{"compound": "KAgLi2Ta2Nb2O12", "space_group": "R3, #146", "method": "DFT (PBE)", "remark": "doubtful: the cell and its end members may not have kept one structure", "mixing energy relative to AgLiTaNbO6 and KLiTaNbO6 in the R3 structure [meV/atom]": 6.487}